{"compound": "V3Al2O", "space_group": "P4132", "system": "temperature: 300", "method": "Boltzmann equation in PBEsol", "remark": "without scattering by electrons; metallic, and in good metals electrons carry most of the heat; the lattice part leaves out scattering by electrons, so may be too high", "average lattice thermal conductivity at 300 K from the Boltzmann transport equation (PBEsol) [W/(m·K)]": 4.25, "lattice thermal conductivity along the least conductive direction at 300 K (BTE, PBEsol) [W/(m·K)]": 4.25, "ratio of highest to lowest directional lattice thermal conductivity at 300 K from the Boltzmann transport equation with PBEsol": 1.00}
{"compound": "orthorhombic-II hafnium oxide", "system": "temperature: 300", "method": "Boltzmann equation in PBEsol", "average lattice thermal conductivity at 300 K from the Boltzmann transport equation (PBEsol) [W/(m·K)]": 7.98, "lattice thermal conductivity along the least conductive direction at 300 K (BTE, PBEsol) [W/(m·K)]": 6.57, "ratio of highest to lowest directional lattice thermal conductivity at 300 K from the Boltzmann transport equation with PBEsol": 1.35, "average phonon linewidth-to-frequency ratio at 300 K from the Boltzmann transport equation with PBEsol [%]": 2.00, "κ_C/(κ_P + κ_C) at T = 300 K (PBEsol phonon BTE) [%]": 5.00, "measured": "HfO2 (monoclinic, P21/c): thermal conductivity 1.14 W/(m K)"}
{"compound": "Cs2MnTe2", "space_group": "Ibam", "system": "temperature: 300", "method": "Boltzmann equation in PBEsol", "remark": "without scattering by spins", "average lattice thermal conductivity at 300 K from the Boltzmann transport equation (PBEsol) [W/(m·K)]": 0.585, "lattice thermal conductivity along the least conductive direction at 300 K (BTE, PBEsol) [W/(m·K)]": 0.35, "ratio of highest to lowest directional lattice thermal conductivity at 300 K from the Boltzmann transport equation with PBEsol": 2.75}